First-principles data

When monoclinic SbBO2F2 in Cc, No. 9 is calculated with r2SCAN+D4, the E_form is -2.29 eV/atom.

We ran LDA on orthorhombic Li2GeO3 (lithium metagermanate) in Cmc21, No. 36 and found that its E_form is -2.23 eV/atom.